BCuTi (space group P-3m1), -3% (0001) biaxial strain
functional: PBEsol
energy relative to the unstrained cell: 21.40 meV/atom
mean in-plane stress, positive in tension: -10.12 GPa

Ba₃Sn₅ (space group Cmcm), +3% (001) biaxial strain
functional: PBEsol+D3
energy relative to the unstrained cell: 13.07 meV/atom
mean in-plane stress, positive in tension: 1.972 GPa